First-principles data

When As on N's site in β-Si3N4 (space group P63/m) (charge -1, spin 1/2, on the N site with 3 Si at a mean 1.74 Å, about C1 symmetry, nucleus: Si with 4 N at 1.70 to 1.73 Å, 4.75 Å from the atom with the most spin) is calculated with HSE06 (remark: this charge is never the stable one; the isotropic part lacks core polarization), the Fermi-contact hyperfine coupling a for silicon-29 is -70.6 MHz and the axial spin-dipolar term b of the ²⁹Si A-tensor (A∥ = a_iso + 2b) is -3.42 MHz.
When MnP-type NiSi with Sb substituted on Si sites at the (011) twin boundary (one solute atom per 0.66 nm²) is calculated with r2SCAN (remark: not checked against measurements), the Rice-Wang strengthening energy per solute atom (positive = strengthening, negative = embrittling), solute in its most stable site on either fracture surface is -2.16 eV, the work of separation with solute minus that without, per area (solute at the most stable site of either fracture surface) is -0.52 J m-2 and the solute segregation energy to the free surface of NiSi, substitutional bulk reference, most favourable site on either fracture surface (negative favours segregation) is -2.41 eV.
We ran r²SCAN on r²SCAN+rVV10 geometries on one Kr atom in borophosphosilicate glass with three B and two P to 14 Si (modelled as Si28B6P4O75) (at one cell's lowest site, centred 3.06 Å from the nearest atom of the undisturbed glass, closest contact Kr to O 3.18 Å) (remark: not checked against measurements; the glass is a bond-switching model) and found that its energy of solution from the gas phase (negative if energetically favourable) is -0.02 eV.
When a short-circuited Ni(110)/Hf0.5Zr0.5O2(001)/Ni(110) capacitor with a polar Pca2_1 film (8 cation planes thick, ordered alloy, fcc Ni strained to fit the film, abrupt single-domain model, polarization counted from cubic fluorite) is calculated with LDA on r²SCAN+rVV10 geometries (remark: the same calculation in r2SCAN+rVV10 missed its lab check; includes any change in the interface's bonding), the switching-induced shift of the electron injection barrier (P away from minus toward the electrode) is -0.51 eV.
When the reaction Al(N(CH3)2)F* → Al(N(CH3)2)* + F* on Al/Ir-terminated IrAl(110) is calculated with optB88-vdW//rev-vdW-DF2 (remark: this method puts whole depositions too far uphill), the reaction energy at infinite separation of the adsorbed species is 1.21 eV.
We ran rev-vdW-DF2 on the reaction Ni(tmeda)Cl2* → Ni(CH3N(CH3)CH2CHN(CH3)CH3)Cl2* + H* on Ni-terminated δ-Ni2Si(100) (axes b < a < c) (tmeda: tetramethylethylenediamine) (remark: this method missed its lab check) and found that its activation energy from the adsorbed reactant is 0.75 eV and its transition-state energy referenced to the vapour-phase reactant is -1.85 eV.
We ran LDA on r²SCAN+rVV10 geometries on N dopant on the O site at the 180° (110) domain wall in orthorhombic Pca2_1 Hf0.5Zr0.5O2 (with the tetragonal pattern reversed and the polar layers in register, cations ordered in planes that alternate along c, charge -1, defect at (0.25, 0.25, 0.25) of the non-polar parent's cell, 4-fold O site, one defect per 74 Å² of wall, wall moving with oxygen crossing the cation plane) (remark: not checked against measurements; depends on the cell's width; uncorrected for its images' field, which can attract the wall) and found that its migration barrier for the domain-wall step through the defect, easier direction is 0.112 eV, its activation energy of the single wall step that crosses the defect, taken in the harder direction is 0.321 eV, its highest overall energy barrier for domain-wall motion past the defect in the easier direction is 0.412 eV and its highest overall energy barrier for domain-wall motion past the defect in the harder direction is 0.432 eV.
We ran DD-PBE0 on oxygen vacancy in amorphous In–Ga–O (In:Ga = 1:5) (180-atom sample no. 2) (remark: a learned potential made the glass; not checked against measurements) and found that its long-range diffusion barrier relative to the most stable site, q = +2 is 1.44 eV.